Calculated properties

According to r2SCAN+U, CaU2O6 (Immm) has an electron mass (along c) of 1.3 m_e, an electron mass (along b) of 2.3 m_e and an electron mass (along a) of 3.6 m_e. At the r2SCAN+rVV10 level, RbBiMnTe3 (P21/m) shows an electron mass (along b) of 0.28 m_e, an electron mass (along [101]) of 0.60 m_e and an electron mass (at 2° from [10−1]) of 14 m_e.